Simulation summary

When a surface Ir atom (bonded to 9 Ir, and to Cl of the adsorbate; 0.1 Å above the adsorbate-free surface's top heavy atom; one of 3 alike) beside intact adsorbed SiHCl3 on bare Ir(111) (coverage 0.98 per nm²) is calculated with PBEsol ΔSCF on r2SCAN+rVV10 geometries (remark: its lab check passed, but had no case like this; partly dissociated, with a bond stretched by over 18%; at best metastable, as a reacted form is lower), the binding energy Eb of the iridium 4f7/2 level with respect to the Fermi energy after calibration to one experimental line is 60.61 eV and the EB(Ir 4f7/2) − EB(substrate Ir 4f7/2) is -0.20 eV.